{"compound": "BeSiCSe", "system": "2D sheet, at the lattice parameters of BeSiCTe", "method": "r²SCAN", "remark": "doubtful", "electron affinity (EA) [eV]": 4.29}
{"compound": "InGaTe2", "system": "2D sheet", "method": "GGA-PBE", "electron affinity (EA) [eV]": 4.25}
{"compound": "Mo2SeS3", "system": "sheet, -0.8% uniaxial strain along a shortest lattice vector", "method": "GGA-PBE", "electron affinity (EA) [eV]": 3.86}
{"compound": "WMoSe4", "system": "2D sheet, uniaxial strain εxx = +0.8%, x ∥ shortest lattice vector", "method": "GGA-PBEsol", "electron affinity (EA) [eV]": 3.73}
{"compound": "Sn2SSe", "system": "sheet, +2.4% uniaxial strain along a shortest lattice vector, other dimensions held", "method": "HSE06@PBE", "electron affinity (EA) [eV]": 3.38}
{"compound": "LaScGeI2", "system": "2D sheet", "method": "GGA-PBE", "remark": "doubtful", "electron affinity (EA) [eV]": 4.56}
{"compound": "WMoTe4", "system": "2D sheet", "method": "GGA-PBE", "electron affinity (EA) [eV]": 3.70}
{"compound": "tungsten disulfide (WS2)", "system": "2D sheet, under an in-plane biaxial strain of +1.5%", "method": "GGA-PBEsol", "electron affinity (EA) [eV]": 4.08}
{"compound": "W2MoS3Se3", "system": "2D sheet, under an in-plane biaxial strain of +3%", "method": "GGA-PBEsol", "remark": "doubtful", "electron affinity (EA) [eV]": 4.30}
{"compound": "VReS4", "system": "2D sheet, under an in-plane biaxial strain of -2%", "method": "GGA-PBEsol", "electron affinity (EA) [eV]": 4.32}
{"compound": "Al2InGaTeSe3", "system": "2D sheet, under an in-plane biaxial strain of +2%", "method": "DFT-LDA", "remark": "doubtful", "electron affinity (EA) [eV]": 4.32}
{"compound": "Bi2Te3", "system": "sheet", "method": "GGA-PBE", "electron affinity (EA) [eV]": 4.50}